DFT results

The (011) surface of RhSb (space group Pnma) (ending in Sb over Rh) was studied in r²SCAN, where its work function equals 4.66 eV.
Within r2SCAN+rVV10, a (100)-oriented surface of BiGaBa2P (space group P2_1/m) (P termination above Ba) is found to have a work function of 2.74 eV.
A (101)-oriented surface of IrBa2O4 (space group I4_1/acd) (O termination above BaO and Ir) was studied in r²SCAN, where its work function equals 3.66 eV.
A (111)-oriented surface of inverse Heusler NiFe2Si (Fe termination above Si) was studied in r²SCAN, where its work function equals 3.56 eV.
Within r²SCAN, a (010)-oriented surface of AlTi3C (space group Cmcm) (2 Al termination above 2 Ti) is found to have a work function of 4.17 eV.
Within r²SCAN, a (10-11)-oriented surface of Nb4CrS8 (space group P6_3/mmc) (a half layer of S termination above Cr, 2 S, 2 S and 4 Nb) is found to have a work function of 5.38 eV.
Within r²SCAN, a (0001)-oriented surface of Ir3Th7 (space group P6_3mc) (3 Ir termination above 3 Th) is found to have a work function of 3.64 eV.
A (110)-oriented surface of InTi3N (space group Cmmm) (Ti termination above Ti and InN) was studied in r²SCAN, where its work function equals 3.85 eV.